DFT results

Crystal; System; Functional; Remark; Result
Si₂H₆_ad on the Si termination of tetragonal MoSi₂(112) already bearing F adatoms at an areal density of 14.5 nm⁻²; supercell area of 1.24 nm²; rev-vdW-DF2; "the surface itself rearranges; the layer rearranges into a lower form than its reference; may include a further rebuilding of the surface"; "net atoms-in-molecules (AIM) charge of the adsorbate 0.11 e; adsorption-induced work function shift Δφ -0.36 eV; highest harmonic vibrational frequency of the adsorbate 2197 cm^-1"
ZB GaAs; arsenic–magnesium defect pair (As_Ga–Mg_Ga), ground-state configuration in each charge state; DFT-HSE06; -; "lowest eigenvalue of the elastic dipole tensor in charge state +1, with the Fermi level at the VBM (positive for lattice expansion) 4.8 eV; middle eigenvalue of the elastic dipole tensor, charge state +1, EF at the valence band maximum (positive for lattice expansion) 5.2 eV; largest elastic dipole eigenvalue at charge +1, Fermi energy at the valence-band maximum (positive if the lattice expands) 5.2 eV"